According to DD-r²SCAN, the Ge_Ga-Mn_Ga complex in wurtzite gallium mononitride in No. 186 (total magnetic moment 3 μB for q = +2 and 4 μB for q = +1) (remark: the pair isn't bound at some charges) has a configuration coordinate displacement ΔQ for the +2/+1 transition of 1.36 amu^½ Å and a maximum ionic displacement between the +2 and +1 charge states of 0.14 Å.
At the PBEsol on HSE06 geometries level, the N_As-O_As complex in zincblende gallium monoarsenide in No. 216 (charge 0, spin 1/2, about Cs symmetry, nucleus: Ga with 1 N at 2.07 Å and 2 As at 2.55 Å, with the most spin) (remark: this charge is never the stable one) shows a site spin magnetisation (Voronoi-cell integration) of 0.336 electrons.
According to LAK on r²SCAN geometries, an O atom (bonded to 2 In, 1 Ga and 1 Zn; 2.49 Å from the defect) at an O vacancy with one H 3.5 Å away (charge -1; as H on metal; the missing O was bonded to 1 In, 1 Ga and 1 Zn; the metals nearest to the vacant site are Zn at 1.7 Å, In at 1.9 Å, In at 2.4 Å, Zn at 3.3 Å and In at 3.4 Å) in a-InGaZnO (In:Ga:Zn = 2:1:2) (remark: such values missed their lab check; a learned potential made the glass; it may ionize in a larger cell; metals trap two of the electrons, and in HSE06 such forms are almost never as stable as charge +1) has a ¹⁷O quadrupole coupling C_Q (eQV_zz/h) of 4.06 MHz.
At the PBEsol on HSE06 geometries level, the Li_Al-Zn_Al complex in w-aluminium nitride (charge 0, spin 3/2, about Cs symmetry, nucleus: N with 3 Al at 1.89 to 1.92 Å and 1 Li at 2.13 Å, with the most spin, mean of 2 alike) shows an a_iso(¹⁴N) of 3.96 MHz, a ¹⁴N dipolar HFCC A_dip (A∥ = A_iso + 2A_dip) of 8.18 MHz, a ¹⁴N nuclear quadrupole coupling constant of 3.74 MHz and a site spin magnetisation (Voronoi-cell integration) of 0.547 electrons.
According to RPBE on r²SCAN+rVV10 geometries, (001)-oriented polar orthorhombic Hf₀.₅Zr₀.₅O₂ (space group Pca2_1) between short-circuited titanium-terminated TiN(111) electrodes (8 cation planes thick, ordered alloy, rock-salt TiN strained to fit the film, abrupt single-domain model, polarization counted from cubic fluorite, with Ta in place of all the outermost cations and 1/2 O added for each outermost cation at its top interface, at the top electrode) (remark: the same calculation in r2SCAN+rVV10 missed its lab check; includes any change in the interface's bonding) has an n-type Schottky barrier for P away from the electrode relative to P toward it of 0.15 eV.
At the r²SCAN level, B on C's site next to Cl on C's site in 4H-SiC in P63mc (4H polytype, charge -1, C1 symmetry, atom: the defect's B, with 4 Si as neighbours) shows a maximum eigenvalue of the atom's 3×3 on-site Hessian block (all other atoms frozen) of 31.3 eV/Å², a second-largest eigenvalue of the single-atom Hessian (all other atoms frozen) of 27.3 eV/Å² and an on-site force constant along the softest direction (all other atoms fixed) of 23.4 eV/Å².
At the RPBE//r²SCAN+rVV10 level, the reaction O-InMe2* + OH → O-InMe(OH)* + Me (ligand's substitution by a radical; following O-H* + InMe3 → O-InMe2* + CH4; the grafted In is bonded to one O and one OH of the surface) on hydroxylated bixbyite In2O3(111), with 3.4 bridging OH per nm² (1.78 nm² cell) (remark: not checked against measurements; a barrierless path may exist; a lower path may exist) shows an apparent activation energy (TS relative to the separated reactants) of -1.02 eV and an Ea,rev (from adsorbed products) of 0.15 eV.
At the LAK on r²SCAN geometries level, an O atom (bonded to 1 Ga and 3 Zn; 3.23 Å from the defect) at interstitial H (charge +1; as a hydroxyl; nearest metals Ga at 2.4 Å, Ga at 2.6 Å, Ga at 2.8 Å, In at 3.1 Å and Zn at 3.1 Å) in a-InGaZnO (In:Ga:Zn = 2:1:1) (remark: such values missed their lab check; a learned potential made the glass) shows a ¹⁷O quadrupole coupling C_Q (eQV_zz/h) of 2.43 MHz.